Simulation summary

crystal & space group & case & theory & remark & result \\
\hline
orthorhombic AlAs$_{3}$HgSi & C222 & - & HSE & - & calculated band gap 0.8 eV \\
tetragonal NdNiSi & P4/nmm & - & r2SCAN+rVV10 & 4f moments left out & net magnetic moment 0.0 μB/atom \\
tetragonal AlN$_{3}$SiZn & I$\bar{4}$2d & (110) surface plane & r2SCAN+rVV10 & - & surface energy 2.6 J/m2 \\
monoclinic C$_{3}$Cr$_{2}$Th$_{2}$ & C2/m & - & GGA-PBEsol & - & formation energy -0.3 eV/atom \\
tetragonal AsCdFr & P4/nmm & elements: metals & r2SCAN+rVV10 & - & energy of the cheapest swap of two unlike atoms 2.87 eV \\
hexagonal KS$_{12}$Se$_{6}$TaW$_{8}$ & P6$_{3}$/mmc & - & r2SCAN+rVV10 & - & bulk modulus 34 GPa \\
cubic CoMg$_{3}$O$_{4}$ & I$\bar{4}$3m & - & r2SCAN+U & the magnetic order is undecided & largest atomic moment 2.61 μB; magnetisation 0.47 T; lead of parallel spins over the best other order 0.0 meV per magnetic atom \\
monoclinic Cu$_{2}$Se$_{3}$Zr & C2/m & - & r²SCAN & - & net magnetic moment 0.0 μB/atom \\
RhPtGe4 & P4/mmm & - & r²SCAN & - & bulk modulus 137 GPa \\
monoclinic Cr$_{8}$O$_{24}$Y$_{7}$ & Pm & - & r²SCAN & - & shear modulus 94 GPa; Young's modulus 244 GPa \\
monoclinic HfMgN$_{3}$Sc & C2/m & - & r²SCAN & - & formation energy -1.8 eV/atom \\
tetragonal Mo$_{2}$SbTi & P4/nmm & - & r²SCAN & - & formation energy -0.2 eV/atom \\